Simulation summary

Cu(100) slab, initially bare, with Br surface coverage of 11.8 atoms per square nanometre (1.01 nm^2 surface supercell) was studied in r2SCAN+rVV10 (remark: a rebuilt layer, which a real surface needn't reach; from a provisional projection), where its mean ICOHP of the intact back bonds to Cu before the modification (surface Cu bonded to 2 Br of the added atoms) equals -0.89 eV and its mean ICOHP of the intact back bonds to Cu after the modification (surface Cu bonded to 2 Br of the added atoms) equals -0.80 eV.